Computed values

According to r²SCAN+rVV10, Mn_5 supported on single-layer h-BN (lowest-energy non-flat-lying structure) has a shortest Mn-Mn distance in the cluster of 2.56 Å, a nearest-neighbour distance to surface N of 2.20 Å, a net Bader charge of the cluster of 0.45 e, a cluster net spin magnetic moment from Hirshfeld analysis of 5.1 μ_B and an adhesion energy from a single-point free-cluster reference at the supported geometry (positive if bound) of 1.04 eV. According to GGA-PBEsol, a 6-atom Mn cluster on bare TiN(111), ending in Ti (lowest heaped or upright form) (remark: the slab's magnetism may be an artefact) has a shortest Mn-Mn distance in the cluster of 2.20 Å, a nearest-neighbour distance to surface Ti of 2.55 Å, a net Bader charge of the cluster of -2.11 e, a cluster net spin magnetic moment from Hirshfeld analysis of 2.2 μ_B and an adhesion energy from a single-point free-cluster reference at the supported geometry (positive if bound) of 12.57 eV. At the r²SCAN+rVV10 level, a 2-atom Mn cluster on monolayer MoS2 (lowest heaped or upright form) shows a shortest Mn-Mn distance in the cluster of 2.44 Å, a nearest-neighbour distance to surface S of 2.20 Å, a net Bader charge of the cluster of 0.91 e, a cluster net spin magnetic moment from Hirshfeld analysis of 1.8 μ_B and an adhesion energy from a single-point free-cluster reference at the supported geometry (positive if bound) of 1.68 eV. At the r²SCAN+rVV10 level, a 5-atom Mn cluster on α-cristobalite SiO2(101) with 4.9 single silanols per nm² (lowest heaped or upright form) (remark: its magnetic state differs between methods) shows a shortest Mn-Mn distance in the cluster of 2.61 Å, a nearest-neighbour distance to surface O of 2.22 Å, a net Bader charge of the cluster of 0.25 e, a cluster net spin magnetic moment from Hirshfeld analysis of 22.9 μ_B and an adhesion energy from a single-point free-cluster reference at the supported geometry (positive if bound) of 1.45 eV. At the r²SCAN+rVV10 level, Mn_5/AlN(10-10) (clean surface) (lowest-energy flat-lying configuration) shows a shortest Mn-Mn distance in the cluster of 2.61 Å, a nearest-neighbour distance to surface N of 1.96 Å, a net Bader charge of the cluster of 1.51 e, a cluster net spin magnetic moment from Hirshfeld analysis of 4.9 μ_B and an adhesion energy from a single-point free-cluster reference at the supported geometry (positive if bound) of 9.94 eV. According to r²SCAN+rVV10, a 6-atom Mn cluster on W(110) (lowest flat-lying form) has a shortest Mn-Mn distance in the cluster of 2.71 Å, a nearest-neighbour distance to surface W of 2.56 Å, a net Bader charge of the cluster of 1.24 e, a cluster net spin magnetic moment from Hirshfeld analysis of 8.7 μ_B and an adhesion energy from a single-point free-cluster reference at the supported geometry (positive if bound) of 16.82 eV. According to r²SCAN+rVV10, Mn4 cluster on Cu(111) (lowest-energy flat-lying configuration) has a shortest Mn-Mn distance in the cluster of 2.74 Å, a nearest-neighbour distance to surface Cu of 2.47 Å, a net Bader charge of the cluster of 1.51 e, a cluster net spin magnetic moment from Hirshfeld analysis of 0.3 μ_B and an adhesion energy from a single-point free-cluster reference at the supported geometry (positive if bound) of 8.09 eV. At the r²SCAN+rVV10 level, manganese cluster (n = 4) on a monolayer WSe$_2$ support (lowest-energy non-flat-lying structure) shows a shortest Mn-Mn distance in the cluster of 2.65 Å, a nearest-neighbour distance to surface Se of 2.62 Å, a net Bader charge of the cluster of 1.22 e, a cluster net spin magnetic moment from Hirshfeld analysis of 8.7 μ_B and an adhesion energy from a single-point free-cluster reference at the supported geometry (positive if bound) of 1.53 eV.